Computed values

With PBEsol, we obtain for Zn3Al2S5Se in R3 a formation energy of -0.9 eV per atom.